Computed values

We ran PET-OMat-S (machine-learned potential) on trigonal Hf3Nb3Al6C10 (P3m1) (under 10 GPa) and found that its volume is 11.2 Å³/atom. When rhombohedral SbBiSe2Te (R3m) is calculated with PBE+D3(BJ), the volume is 28.9 Å³/atom.